{"formula": "an O vacancy near the interface of SiO2 on Si0.5Ge0.5(001) strained to Si", "case": "5.6 Å into the amorphous SiO2 from interface 1, at a site bonded to 2 Si", "xc": "HSE", "remark": "one site in one model; shallow levels aren't counted", "lowest-energy charge state over the entire Si0.5Ge0.5 bandgap [e]": 0.00}